Computed values

Q: What does r²SCAN+SOC give for CaCo4P2 (P42/mnm)?
A: The DOS near EF (about ±0.4 eV) is 0.840 states/eV per atom.